Computed values

1. In2Se6Zn3 (space group R3), point defect Hg_In (site 2 of 2), 1 in 6: r²SCAN unit-cell edge length a 6.981 Å, c 20.00 Å, average of the 4 shortest interatomic distances from the doping site 2.658 Å, ΔV_atom/V_atom -0.621 %